Simulation summary

As3GaIn2 [Immm, #71] | PET-MAD-S 1.6 (machine-learned potential) | formation enthalpy -0.09 eV atom⁻¹
CdPb2SnTe4 [Cmme, #67] | DFT (r2SCAN) | formation enthalpy -0.41 eV atom⁻¹
Cr2PdTe4 [C2/m, #12] | DFT (PBEsol) (remark: not the ground state) | formation enthalpy -0.20 eV atom⁻¹
CeFeGe2Mn [I-4m2, #119] | MACE-MPA-0 (machine-learned potential) | formation enthalpy -0.47 eV atom⁻¹
BRu6Sc2 [Fm-3m, #225] | LAK (remark: doubtful: it includes the strain energy of another functional's geometry) | formation enthalpy -0.28 eV atom⁻¹
SbS2 [C2/m], started as C2 | DFT-LDA (remark: doubtful: it includes the strain energy of another functional's geometry) | formation enthalpy -0.32 eV atom⁻¹
O2SrZn [R-3m, #166] | MACE-MPA-0 (machine-learned potential) | formation enthalpy -2.12 eV atom⁻¹
PdUZn [P-62m, #189] | SevenNet-0 (machine-learned potential) (remark: not the ground state) | formation enthalpy -0.25 eV atom⁻¹